Task: estimate the PBEsol result for monoclinic BaO3Sn2 (space group C2/c) (remark: without LO-TO splitting).
Answer: top optical phonon 597 cm-1

Task: estimate the EAM (force field) result for tetragonal AlFe2Ti3 (space group P4/mmm) (remark: doubtful: it relaxed to a cell whose proportions differ from the given one's by over 8%; without LO-TO splitting).
Answer: top optical phonon 283 cm-1

Q: What does PBEsol give for K2MnHgCl6 (space group P-1) (remark: not the ground state; without LO-TO splitting)?
A: The top optical phonon is 256 cm-1.

Task: estimate the EAM (force field) result for cubic CuMgPdZr (space group F-43m) (remark: without LO-TO splitting).
Answer: top optical phonon 310 cm-1

Q: What does PBEsol give for tetragonal Ir2P2Y (space group P4/nmm) (remark: without LO-TO splitting)?
A: The top optical phonon is 473 cm-1.

Q: What does PET-OMAD-S (machine-learned potential) give for rhombohedral LaSe5Y4 (space group R-3m) (remark: without LO-TO splitting)?
A: The top optical phonon is 205 cm-1.

Q: What does PBEsol give for Ta3WMo2 (space group Cmmm) (remark: without LO-TO splitting)?
A: The top optical phonon is 228 cm-1.

Q: What does PBEsol give for orthorhombic MoTaW2 (space group Imm2) (remark: without LO-TO splitting)?
A: The top optical phonon is 249 cm-1.

Q: What does SevenNet-0 (machine-learned potential) give for tetragonal As4BaCo6 (space group I4/mmm) (remark: without LO-TO splitting)?
A: The top optical phonon is 276 cm-1.

Task: estimate the PBEsol result for monoclinic Al2Ba3Ge4 (space group C2/m) (remark: without LO-TO splitting).
Answer: top optical phonon 300 cm-1

Q: What does PBEsol give for trigonal AuPdSbSn (space group P3m1) (remark: without LO-TO splitting)?
A: The top optical phonon is 188 cm-1.

Q: What does MACE-MPA-0 (machine-learned potential) give for hexagonal AlNSiTi (space group P63mc) (remark: doubtful: it relaxed to a cell whose proportions differ from the given one's by over 8%; without LO-TO splitting)?
A: The top optical phonon is 465 cm-1.

Q: What does PBEsol give for hexagonal C2Hf4InSb (space group P-6m2) (remark: without LO-TO splitting)?
A: The top optical phonon is 599 cm-1.

Task: estimate the PBEsol result for orthorhombic Cs2SbTl (space group Imm2) (remark: without LO-TO splitting).
Answer: top optical phonon 119 cm-1

Q: What does r²SCAN give for Fe2Al (space group I41/amd) (remark: without LO-TO splitting)?
A: The top optical phonon is 376 cm-1.

Task: estimate the SevenNet-l3i5 (machine-learned potential) result for cubic AgCs2F6Rh (space group Fm-3m) (remark: without LO-TO splitting).
Answer: top optical phonon 434 cm-1

Q: What does PET-MAD-S 1.6 (machine-learned potential) give for PdGaF6 (space group P-1) (remark: without LO-TO splitting)?
A: The top optical phonon is 602 cm-1.

Q: What does PBEsol give for orthorhombic Bi2OSr3 (space group Cmcm) (remark: without LO-TO splitting)?
A: The top optical phonon is 391 cm-1.

Q: What does r²SCAN give for Ti5CrN6 (space group C2/m) (remark: not the ground state; doubtful; without LO-TO splitting)?
A: The top optical phonon is 624 cm-1.

Q: What does PET-OMAD-S (machine-learned potential) give for triclinic BaSn2Te3 (space group P-1) (remark: without LO-TO splitting)?
A: The top optical phonon is 150 cm-1.

Task: estimate the PBEsol result for orthorhombic As2In5N2P (space group Imm2) (remark: without LO-TO splitting).
Answer: top optical phonon 483 cm-1

Task: estimate the PBEsol result for Zr3FeCu (space group C2/m) (remark: without LO-TO splitting).
Answer: top optical phonon 266 cm-1

Task: estimate the EAM (force field) result for tetragonal Fe3PdPt2 (space group P4/mmm) (remark: without LO-TO splitting).
Answer: top optical phonon 238 cm-1

Task: estimate the PBEsol result for tetragonal Li2RaSe4Sn (space group I-42m) (remark: without LO-TO splitting).
Answer: top optical phonon 300 cm-1